crystal & space group & system & functional & remark & total magnetic moment per atom [μB per atom] \\
\hline
Mn-Co-Pd-Ni compound MnCoPd$_2$Ni$_2$ & P2/m, monoclinic & +1.5% [010] uniaxial strain & AM05 & - & 1.18 \\
UCu$_2$P$_2$O$_{10}$ & C2/m, monoclinic & under biaxial strain of +3% in the (010) plane & DFT (PBEsol) & - & 0.00 \\
ZrMnPd6 & P4/mmm & - & HSE06 hybrid DFT & - & 0.58 \\
MoAg7 & I4/mmm & - & DFT (PBEsol) & not the ground state & 0.00 \\
Au5Ni4 & C2/m & spins ferromagnetic & r2SCAN meta-GGA & doubtful & 0.18 \\
Mo-Co-Sn compound Mo$_3$Co$_4$Sn$_2$ & P-3m1, trigonal & sheared by +3.38% between the [1-100] and [0001] axes & DFT (PBEsol) & - & 0.56 \\
Cr-Rh-Sn compound CrRh$_6$Sn & P4/mmm, tetragonal & - & rVV10 & - & 0.09 \\
Mn-Co-Al compound MnCo$_3$Al$_2$ & P-3m1, trigonal & +3% [0001] uniaxial strain & r2SCAN meta-GGA & - & 0.74 \\